Calculated properties

| formula | space group | case | functional | remark | E_rel (reference: Fmmm ordering, 75% unlike pairs) [meV per atom] |
|---|---|---|---|---|---|
| orthorhombic Nb3V3Fe2 | Fmmm, orthorhombic | Fmmm order with 50% unlike pairs | SCAN+rVV10 | doubtful: it includes the strain energy of another functional's geometry | -25.7 |